Calculated properties

crystal	system	theory	remark	energy of the transition state less that on the clean surface, both relative to the gas [eV]
reaction Ru(PhEt)(chd)* → Ru(cyclo[CH2CHCHCHCHCH])(PhEt)* + H* on Ru(10-15) precovered with 11.8 H per nm²	1.69 nm² cell, PhEt: ethylbenzene, chd: 1,3-cyclohexadiene	RPBE//rev-vdW-DF2	the barrier may be too low, as DFT didn't follow the whole path	2.22